Within DFT (r2SCAN), LiCu4In (F-43m, cubic) is found to have an elastic shear modulus of 25 GPa and an E-modulus of 70 GPa. Ba4As2Br (R-3m, rhombohedral) was studied in r2SCAN+rVV10, where its elastic shear modulus equals 6 GPa and its E-modulus equals 16 GPa. Within DFT (r2SCAN), FeTa2O6 (ferrous tantalate) (P42/mnm, tetragonal) is found to have an elastic shear modulus of 88 GPa and an E-modulus of 231 GPa. NaSrP (P-62m) was studied in r2SCAN+rVV10, where its elastic shear modulus equals 32 GPa and its E-modulus equals 78 GPa.